Compound, Symmetry, System, Functional, Remark, Result, experiment
an O vacancy near the interface of amorphous SiO2 on monolayer MoS2, -, "5.5 Å into the amorphous SiO2 from interface 2, at a site bonded to 2 Si", HISS, one site in one model; one charge is only metastable; the same calculation in HSE06 missed its lab check, +1/0 transition energy above the valence-band top of single-layer MoS2 -1.65 eV, -
amorphous Si3N4 terminated with 4.3 F and 4.3 NH per nm², -, "surface Si atom (bonded to F and 3 N; 1.7 Å below the adsorbate-free surface's top heavy atom) beside adsorbed atomic O, coverage 0.86 per nm²", PBEsol ΔSCF on r2SCAN+rVV10 geometries, "its lab check passed, but had no case like this; one small patch, and a learned potential made the glass; the surface is metastable, as it has a lower form; a bond of the surface opens", "Si 2p3/2 BE (vs. E_vac of the adsorbate-free surface, one-point calibration to experiment) 107.36 eV; Si 2p3/2 relative binding energy (substrate line set to zero) 0.50 eV", -
gas-phase reaction MoCl3F2 + HF → MoCl2F3 + HCl, -, -, ωB97X-D3(BJ), -, "ΔrS(298 K, 1 bar) 9.4 J/(mol K); ZPE contribution to the enthalpy of reaction -4.2 kJ mol⁻¹", -
tetragonal TaTiN2, No. 141, "platinum substituting for tantalum, an ordered alloy", r²SCAN, -, q_Bader(Pt) -0.01 e; Pt magnetic moment 0 μ_B; trace of the relaxation volume tensor 8.1 Å³; shortest Pt-N interatomic distance 1.99 angstrom; shortest Pt-Ti interatomic distance 2.51 angstrom, -
"Ge–Si bond-breaking reaction in the etching of SiGe by aqueous HF2⁻ with NH4⁺, modeled by the Ge(SiH3)2(OH)-SiH3 cluster", -, "3 further explicit waters, etchant at 1 mol/L, its parts already together, an alternative to the lowest path found, direct path with no adduct", r2SCAN-D4/SMD//B3LYP-D4, this method missed its lab check; ωB97M-V's barriers for Ge and SiGe are far above those from measured etch rates, "overall free-energy barrier ΔG‡ (25 °C, largest climb from the reactants or any earlier minimum) 143.0 kJ mol⁻¹", -
"Ba/Nb co-substituted Pca2₁ ZrO2 (Ba on 6.25% of cation sites, Nb on 12.5% of cation sites)", -, "stress-free, one quasi-random Zr26Nb4Ba2O64 cell, single domain, axis 1 the long one and 3 along the polarization as counted from fluorite", r²SCAN, not checked against measurements, "d33 -1.9 pm/V; d31 -10.1 pm/V; d32 -5.4 pm/V; d15 -6.9 pm/V; d24 7.7 pm/V; effective piezoelectric coefficient d33,f of a clamped film along c -5.88 pm/V", -
"free-standing (0001) film of hexagonal La2O3, space group P-3m1, 6 cation layers thick", -, "indexed on a 3.9 × 3.9 × 6.1 Å cell, 2×2 cell, bare, doped with 1 Y for La per 53 Å² cell, dopants in the middle layers", LDA on r2SCAN+rVV10 geometries, not checked against measurements, solution energy (taking up bixbyite Y2O3 and giving off hexagonal La2O3) 0.365 eV per Y; absolute change on doping in the vacuum-level difference between the two faces 0.12 eV, -
diffusion of the pair of substitutional B and a vacancy on Si sites along the coincidence interface of Si-terminated NiSi2(111) with O-terminated α-quartz SiO2(0001), -, "matched at 7:4 surface cells, rotated by 19.1°, SiO2 strained by 2.4% and 2.4%", r²SCAN, this method missed its lab check; an idealized interface; a lower path may exist, "diffusion barrier along [-101] 2.70 eV; diffusion barrier along [1-21] 2.70 eV; excess migration barrier over bulk for the easiest direction 1.15 eV; migration barrier in the easiest direction minus the bulk's, plus the segregation energy 0.75 eV", -
gallium nitride (GaN), -, "iridium substituting for gallium, charge 0, spin 1, about Cs symmetry", PBEsol on HSE06 geometries, -, net unpaired spin on all gallium atoms combined 0.18 electrons; net unpaired spin on all iridium atoms combined 1.10 electrons; net unpaired spin on all nitrogen atoms combined 0.73 electrons, -
the reaction SiH3CH3* → SiH2CH3* + H* on Si-terminated tetragonal MoSi2(112) precovered with 8.1 Cl per nm², -, 1.24 nm² cell, RPBE//rev-vdW-DF2, "the surface itself rearranges; the layer has a lower arrangement that the search missed; the layer rearranges into a higher form than its reference, and a lower one may exist; may include a further rebuilding of the surface; the reactant is unbound in this method, so this means little", transition-state energy relative to the adsorbed reactant 2.37 eV, -
aluminum arsenide (AlAs), -, "oxygen-vacancy pair (O_As–V_Al), charge -2, C3v symmetry, local vibrational mode: the 3rd highest of 4, in a phonon gap", r²SCAN, -, "fraction of the mode's kinetic energy localized on the defect's O atom 0.49; fractional contribution to the mode's kinetic energy from the largest contributor of 3 aluminum atoms 1.93 Å from the defect's oxygen 0.07; fraction of the mode's kinetic energy on an Al atom 1.93 Å from the defect's O (2nd largest fraction among 3 such atoms) 0.07; proportion of the vibrational mode's kinetic energy carried by an Al neighbour 1.93 Å away from the O of the defect (3rd greatest share of 3 such neighbours) 0.07; modal KE fraction (nearby As, maximum of 3 values) 0.07; fractional contribution of a nearby arsenic atom to the kinetic energy of the mode (2nd highest of 3 such contributions) 0.07", -
α-cristobalite SiO2(101) with 4.9 single silanols per nm², -, "band of the antisymmetric Si-Cl stretch of Cl bonded to Si (2 modes per cell) at the reacting site after the step O-SiMe3* + SiCl4 → O-SiCl3* + SiMe3Cl (earlier: SiMe3(NMe2) binds at O-H and loses NMe2 as HNMe2), 1.6 nm² cell", GGA-PBEsol, "not checked against measurements; the product may have lower forms; rough, from few k-points", "infrared band strength per cell, summed over the two in-plane axes 390 km/mol", -
SiO2/Si0.5Ge0.5(001) strained to Si, -, "Si dangling bond (backed by two Si and one Ge, a model of the Pb1 centre) near the interface, 1.0 Å into the Si0.5Ge0.5 from interface 1, total charge 0, reaction: Si• + HCl → Si-Cl + H", HISS, one path at one site in one model; a route with other bond changes is lower; not checked against measurements, "Ea,fwd 1.74 eV; reverse barrier 0.50 eV", -
NF3 adsorbed on bare In0.5Ga0.5As(110), -, "coverage 0.69 per nm², intact", r2SCAN+rVV10, "the alloy is an ordered stand-in; at best metastable, as a reacted form is lower in r2SCAN+rVV10", "E_def(surface) 0.00 eV; distortion energy of the adsorbate, E_dist,ads 0.01 eV; interaction energy of the strained adsorbate and surface in the distortion/interaction analysis -0.27 eV; nonlocal dispersion contribution to the adsorption energy -0.15 eV; adsorption ΔZPE 0.02 eV; highest-frequency harmonic mode of the adsorbate 1050 1/cm", -
the reaction HCHO* → CH2* + O* on Ru(0001) precovered with 2.9 CH2CHCH2 per nm², -, 1.02 nm² cell, harmonic transition-state theory on optB88-vdW//rev-vdW-DF2, the same calculation in rev-vdW-DF2 missed its lab check on clean surfaces' barriers; any barrier to entering the layer is left out, "log10 of the reactive sticking probability at 300 °C, assuming no blocking by the layer 0.0", -
HZO (HfZrO4), No. 7, "strontium-strontium pair (Sr_Hf–Sr_Hf), polar orthorhombic phase, Hf and Zr in alternate (001) planes, charge -1, spin 1/2, about C1 symmetry, nucleus: Zr with 7 O at 2.03 to 2.38 Å, 2.11 Å from the atom with the most spin", HSE, this charge is never the stable one; the isotropic part lacks core polarization, anisotropic component (A∥ − A_iso)/2 of the ⁹¹Zr hyperfine tensor 0.83 MHz, -
"amorphous multicomponent oxide with In, Ga and Zn cations in a mole ratio of 4:1:1", -, "In atom (bonded to 4 O at 2.05 to 2.11 Å), defect-free, quenched sample 7", r2SCAN with semicore states, "such values missed their lab check, which had only other elements; a learned potential made the glass", C_Q (e²qQ/h) of ¹¹⁵In -242 MHz, -
amorphous gallium-zinc oxide (5:1 Ga:Zn), -, "Ga atom (bonded to 5 O; 3.52 Å from the defect) at an O vacancy holding one H (charge -1; as H on metal; the missing O was bonded to 2 Ga and 1 Zn; nearest metals Ga at 1.4 Å, Ga at 1.8 Å, Zn at 2.8 Å, Ga at 3.2 Å and Ga at 3.3 Å)", LAK on r2SCAN geometries, such values missed their lab check; a learned potential made the glass; metals trap two of the electrons, gallium-71 quadrupolar coupling C_Q -14.0 MHz, -
amorphous InGaZnO4, -, "Ga atom (bonded to 4 O; 3.19 Å from the defect) at an O vacancy holding one H (charge -1; as H on metal; the missing O was bonded to 2 Ga and 1 Zn; nearest metals Ga at 1.5 Å, Ga at 1.5 Å, Zn at 2.0 Å, Zn at 3.8 Å and In at 3.8 Å)", HSE06 on r2SCAN geometries, "such values missed their lab check; a learned potential made the glass; metals trap two of the electrons, and in HSE06 such forms are almost never as stable as charge +1", gallium-71 quadrupolar coupling C_Q 13.5 MHz, -
otherwise H-covered Si(001)-2×1 with rebonded SB steps, -, "reaction CH3* + H* → CH4(g) (recombinative desorption) at two neighbouring rebonded atoms at a step's foot (Si-CH3 and Ge-H), 4.73 nm² cell", transition-state theory on HSE06-D3(BJ)//r2SCAN+rVV10, "r2SCAN+rVV10 missed its lab check on barriers; a state with two lone dangling bonds may have a lower, spin-polarized form", common logarithm of the reaction rate constant over the barrier (s⁻¹) at T = 400 °C -6.8; common logarithm of the reaction rate constant over the barrier (s⁻¹) at T = 600 °C -2.2; common logarithm of the reaction rate constant over the barrier (s⁻¹) at T = 800 °C 0.7; common logarithm of the reaction rate constant over the barrier (s⁻¹) at T = 1000 °C 2.7, -
bare bixbyite-type Sc2O3(111), -, "reaction Sc(CH3COO)2* + CH3COOH(g) → Sc(CH3COO)3* + H* (on O) at a top Sc atom (originally bonded to 5 O), 1.67 nm² cell", rev-vdW-DF2//r2SCAN+rVV10, not checked against measurements; a state may be metastable, reaction energy ΔE for taking up the ligand -1.65 eV, -
bixbyite indium(III) oxide, -, "germanium-silicon pair (Ge_In–Si_In), charge +2, C1 symmetry, local vibrational mode: the highest of 5 found about its light atoms, mainly a stretch of O-Si", RPBE at r2SCAN's lattice, "its lab check passed, but had no case like this", harmonic wavenumber ν̃ 780 1/cm, -
gallium arsenide (GaAs), -, "iron substituting for gallium, net spin 5 μB at charge 0 and 4 μB at charge -1", HSE, -, (0/-1) defect level above the top of the valence band 0.34 eV; (0/-1) defect level below the bottom of the conduction band 1.01 eV, "GaAs (F-43m): defect level above the valence band 0.52 eV (for Fe, deep acceptor, Ga site), defect level below the conduction band 0.85 eV (for Fe, 218 K, acceptor, substitutional, DLOS)"
Ti, P63/mmc, "interstitial Ar, most stable site, Ar next to 6 Ti, Ar taken from Ar gas", PBEsol on rescaled r2SCAN geometries, not checked against measurements, energy of solution ΔE_sol (ZPE not included) 5.72 eV; E_sol incl. r2SCAN ZPE 5.77 eV, -